Calculated properties

non-crystalline N52Si48 (density 2.627 g/cm³) | r2SCAN with HSE06's shift (remark: a learned potential made the glass; this method failed a lab check: refractive index) | n(633 nm) 2.432
non-crystalline B59N41 (at.%, density 2.877 g/cm³) | r2SCAN with HSE06's shift (remark: a learned potential made the glass; this method failed a lab check: refractive index) | n(633 nm) 2.685
non-crystalline In2O3–ZnO–MgO (22.7 mol% In2O3, 45.4 mol% ZnO, 31.9 mol% MgO) | r2SCAN with HSE06's shift (remark: a learned potential made the glass) | n(633 nm) 2.021
non-crystalline ZnO–MgO (76 mol% ZnO, 24 mol% MgO) | r2SCAN with HSE06's shift (remark: a learned potential made the glass) | n(633 nm) 1.967
amorphous Sn53Zn24Ga23 oxide | r2SCAN with HSE06's shift (remark: a learned potential made the glass) | n(633 nm) 2.030
amorphous Si76N24 at 2.488 g/cm³ | r2SCAN with HSE06's shift (remark: a learned potential made the glass; this method failed a lab check: refractive index) | n(633 nm) 3.476